Computed values

[r²SCAN] Mg2Sb2O7 (space group C2/m, #12): average distance from the Sb site to its 4 nearest neighbors = 1.890 angstrom
[r²SCAN] Sb3GaS4Te2 (space group Cm, #8): average distance from the Sb site to its 4 nearest neighbors = 2.855 angstrom
[rVV10] SbO2F (space group Cc, #9): average distance from the Sb site to its 4 nearest neighbors = 1.955 angstrom
[r²SCAN] Al4N3Sb (space group Cm, #8): average distance from the Sb site to its 4 nearest neighbors = 2.751 angstrom